{"compound": "cubic LiW₃₁ intermetallic", "space_group": "No. 225", "method": "r2SCAN+SOC", "average DOS within approximately ±0.4 eV of the Fermi level [states/eV per atom]": 0.381}
{"compound": "TaSn3S4Se4", "space_group": "P2/m", "system": "I substituting for Se (next to 3 Sn), 1 in 8", "method": "optB88-vdW", "average DOS within approximately ±0.4 eV of the Fermi level [states/eV per atom]": 0.268}
{"compound": "tetragonal YPtCuGa₂ intermetallic", "space_group": "No. 129", "method": "DFT (r2SCAN)", "average DOS within approximately ±0.4 eV of the Fermi level [states/eV per atom]": 0.486}
{"compound": "L12 TaCo₃", "space_group": "No. 221", "system": "substitutional Re impurity at the Ta site (Re_{Ta}), substituted fraction x = 1/8", "method": "DFT-PBEsol", "average DOS within approximately ±0.4 eV of the Fermi level [states/eV per atom]": 1.002}
{"compound": "tetragonal Ca₄Ag₃Bi₈ intermetallic", "space_group": "No. 115", "system": "neutral Ag vacancy (V_{Ag}) (site 3 of 3), 30-atom simulation cell", "method": "DFT-PBEsol", "average DOS within approximately ±0.4 eV of the Fermi level [states/eV per atom]": 0.560}
{"compound": "Ca2Ni3AlSi4", "space_group": "P-4m2", "system": "Sn substituting for Al, 1 in 4", "method": "hybrid DFT (HSE06)", "average DOS within approximately ±0.4 eV of the Fermi level [states/eV per atom]": 0.302}
{"compound": "2H-niobium disulfide", "system": "substitutional Gd impurity at the Nb site (Gd_{Nb}), substituted fraction x = 1/8", "method": "r2SCAN+D3(BJ)", "average DOS within approximately ±0.4 eV of the Fermi level [states/eV per atom]": 0.416, "spin polarization ratio near the Fermi energy [%]": 14.93, "largest local magnetic moment (spin contribution) [μ_B]": 6.775}
{"compound": "orthorhombic Pt₇Cu₅ intermetallic", "space_group": "No. 25", "system": "neutral interstitial H (Hᵢ), 36-atom simulation cell", "method": "DFT (r2SCAN)", "average DOS within approximately ±0.4 eV of the Fermi level [states/eV per atom]": 0.668}